We ran r2SCAN with half a core hole on an O atom (of a hydroxyl; neighbours Zn at 2.06 Å (which has 4 O), Zn at 2.07 Å (4 O), Zn at 2.09 Å (4 O); H at 0.970 Å; 0.97 Å from the defect) at interstitial H (charge +1; as a hydroxyl; nearest metals Zn at 2.4 Å, Zn at 2.5 Å, Zn at 2.5 Å, Zn at 2.6 Å and Zn at 2.7 Å) in amorphous In-Zn oxide (In:Zn = 1:5) (remark: such values missed their lab check; a learned potential made the glass; includes a lasting rearrangement of the glass) and found that its O K-edge NEXAFS onset shift referenced to the same atom without the defect is 1.60 eV and its O K-edge XANES centroid shift (same atom, with defect minus without) is 1.26 eV. We ran r2SCAN with a full core hole on an O atom (of a hydroxyl; neighbours Ga at 1.91 Å (which has 4 O), Ga at 1.93 Å (5 O); H at 0.983 Å; 0.98 Å from the defect) at interstitial H (charge +1; as a hydroxyl; nearest metals Ga at 2.4 Å, Ga at 2.4 Å, Ga at 2.8 Å, Zn at 2.9 Å and Ga at 3.0 Å) in amorphous phase of In-Ga-Zn-O with 1:4:1 cation stoichiometry (remark: such values missed their lab check; a learned potential made the glass) and found that its O K-edge NEXAFS onset shift referenced to the same atom without the defect is 1.40 eV and its O K-edge XANES centroid shift (same atom, with defect minus without) is 0.82 eV. When an O atom (of a hydroxyl; neighbours In at 2.10 Å (which has 4 O), In at 2.29 Å (6 O), In at 2.38 Å (6 O); H at 1.002 Å; 1.0 Å from the defect) at interstitial H (charge +1; as a hydroxyl; nearest metals In at 2.5 Å, In at 2.7 Å, In at 2.8 Å, In at 2.8 Å and In at 2.9 Å) in amorphous InZnO_x (In/Zn = 5/1) is calculated with LAK with a full core hole on r2SCAN geometries (remark: such values missed their lab check; a learned potential made the glass), the O K-edge NEXAFS onset shift referenced to the same atom without the defect is 2.11 eV and the O K-edge XANES centroid shift (same atom, with defect minus without) is 0.97 eV. When an O atom (of a hydroxyl; neighbours Ga at 1.91 Å (which has 4 O), Ga at 1.94 Å (5 O); H at 0.997 Å; 1.0 Å from the defect) at interstitial H (charge +1; as a hydroxyl; nearest metals Ga at 2.4 Å, Ga at 2.5 Å, Ga at 2.5 Å, Zn at 2.6 Å and In at 3.1 Å) in amorphous phase of In-Ga-Zn-O with 1:3:2 cation stoichiometry is calculated with LAK with a full core hole on r2SCAN geometries (remark: such values missed their lab check; a learned potential made the glass), the O K-edge NEXAFS onset shift referenced to the same atom without the defect is 1.84 eV and the O K-edge XANES centroid shift (same atom, with defect minus without) is 1.04 eV.